The V_{O}^× defect (next to 1 As) in monoclinic Li6SbAsO8 (P2, #3) (32-site supercell) was studied in HSE06, where its calculated widest gap near the Fermi level equals 4.075 eV and its calculated gap between filled and empty levels equals 4.075 eV.

Within PBEsol0, cubic cesium zirconium iodide is found to have a calculated widest gap near the Fermi level of 3.403 eV and a calculated gap between filled and empty levels of 3.403 eV.